First-principles data

Cu2Au2Zn3 (No. 166) was studied in r2SCAN, where its formation energy equals -0.10 eV/atom.
TiCl4·5H2O (No. 15) was studied in r2SCAN+rVV10, where its calculated band gap equals 2.75 eV.
Within r2SCAN+rVV10, CsBiMnSe3 (Cmcm) is found to have an electron density of states mass of 2.5 m_e, an effective density of conduction states at 300 K of 9.8e+19 per cm³, a distance to the next conduction band of its spin of 0.00 eV, a hole mass of 0.77 m_e, a hole density of states mass of 1.1 m_e and an effective density of valence states at 300 K of 3e+19 per cm³.
Within r2SCAN, Ba3AgBiO6 (No. 167) is found to have a quadrupole coupling size (O) of 4.92 MHz and a highest NQR line (O) of 1.44 MHz.
Within r2SCAN+rVV10, Y5PtSb2 (Pnma) is found to have an electrons per atom (filled shells, Sb 5p) of 3.9 and a band centre from the Fermi level (filled shells, Sb 5p) of -3.18 eV.
AuTi4S8 (F-43m) was studied in r2SCAN, where its permittivity at 633 nm (ε1) equals 5.2 and its permittivity at 633 nm (ε2) equals 10.
Li2PdSe2 (No. 36) was studied in r2SCAN, where its volume equals 19.6 Å³/atom.
Sr4GeTe5 (I4) was studied in HSE06, where its calculated least direct gap equals 2.75 eV, its calculated band gap with spin-orbit coupling equals 2.29 eV and its calculated least direct gap with spin-orbit coupling equals 2.65 eV.
Cs2SiSe4 (C2/m) was studied in r2SCAN+rVV10 shifted to the HSE06 gap, where its refractive index at 589 nm (along b) equals 2.09, its refractive index at 589 nm (at 11° from c) equals 2.12 and its refractive index at 589 nm (at 21° from a) equals 2.53.
Na2SrPaS4 (No. 119) was studied in r2SCAN+rVV10, where its mean Bader basin volume (Na) equals 9.5 Å³, its mean Bader basin volume (Sr) equals 17.8 Å³, its mean Bader basin volume (Pa) equals 20.9 Å³ and its mean Bader basin volume (S) equals 34.2 Å³.
Within r2SCAN, SrCuAs (No. 187) is found to have a formation energy of -0.92 eV/atom.
LaSc5Rh4 (No. 123) was studied in r2SCAN, where its mean Bader basin volume (La) equals 34.5 Å³, its mean Bader basin volume (Sc) equals 11.8 Å³ and its mean Bader basin volume (Rh) equals 24.8 Å³.
Within r2SCAN, CrAuAl2 (P4/mmm) is found to have a resistivity times mean free path along worst axis of 23.7 ×10⁻¹⁶ Ω m².
Ti3Pd2Pt3 (No. 71) was studied in r2SCAN (remark: metallic, and in good metals electrons carry most of the heat), where its bulk over shear modulus equals 3.32, its longitudinal sound speed equals 4.71 km/s, its transverse sound speed equals 2.18 km/s, its mean sound speed equals 2.46 km/s, its Debye temperature equals 294 K and its minimum lattice thermal conductivity equals 0.82 W/(m K).
LaCuO3 (No. 40) was studied in r2SCAN, where its gap slope with pressure equals 15.0 meV/GPa, its calculated gap slope with log volume equals -1.84 eV, its calculated least direct gap slope with log volume equals -1.49 eV and its hydrostatic bulk modulus equals 123 GPa.
VCrFeSi (No. 216) was studied in r2SCAN, where its interband ε2 (0.5 eV) equals 18, its interband ε2 (0.75 eV) equals 26, its interband ε2 (1 eV) equals 16, its interband ε2 (1.25 eV) equals 21, its interband ε2 (1.5 eV) equals 21 and its interband ε2 (2 eV) equals 29.
Within r2SCAN+U, Fr2RbCeCl6 (No. 225) is found to have a mean Bader charge (Fr) of 0.92 e, a mean Bader charge (Rb) of 0.85 e, a mean Bader charge (Ce) of 2.08 e and a mean Bader charge (Cl) of -0.79 e.
Ba2AgInO4 (No. 123) was studied in r2SCAN, where its bulk modulus equals 88 GPa.
Fe3Si4 (No. 12) was studied in r2SCAN, where its resistivity times mean free path along worst axis equals 60.6 ×10⁻¹⁶ Ω m².
Cs3Dy2ScTe6 (No. 12) was studied in r2SCAN+rVV10, where its electron mass (along a) equals 0.46 m_e, its electron mass (along b) equals 0.47 m_e and its electron mass (normal to the ab plane) equals 0.70 m_e.
HfOsAs (No. 189) was studied in r2SCAN, where its permittivity at 633 nm (ε1) equals 12 and its permittivity at 633 nm (ε2) equals 18.
La2Pt4GeSi3 (P-4m2) was studied in r2SCAN, where its nearest neighbours (Pt–Si) equals 2.45 Å, its nearest neighbours (Pt–Ge) equals 2.49 Å and its nearest neighbours (La–Ge) equals 3.24 Å.
C8H16Ag2N8Pt (No. 2) was studied in r2SCAN+rVV10, where its electron density of states mass equals 2.3 m_e, its effective density of conduction states at 300 K equals 8.7e+19 per cm³, its distance to the next conduction band equals 0.23 eV, its hole mass equals 0.70 m_e, its hole density of states mass equals 4.0 m_e and its effective density of valence states at 300 K equals 2e+20 per cm³.
Cs3Pb4F12 (No. 229) was studied in r2SCAN, where its interband ε2 (0.5 eV) equals 0.08, its interband ε2 (0.75 eV) equals 0.07, its interband ε2 (1 eV) equals 0.04, its interband ε2 (1.25 eV) equals 0.03, its interband ε2 (1.5 eV) equals 0.02 and its interband ε2 (2 eV) equals 0.00.